Q: What does HISS give for complex of one oxygen vacancy and 2 hydrogen atoms near the a-Al$_2$O$_3$/a-SiO$_2$ interface (z = 5.2 Å into amorphous Al$_2$O$_3$, with z = 0 at interface 1) (remark: one site in one model; a metastable level in HSE06; the passivant doesn't stay bonded at the defect; the same calculation in HSE06 missed its lab check)?
A: The +1/0 trap level above the valence band edge of amorphous Al$_2$O$_3$ is 2.38 eV.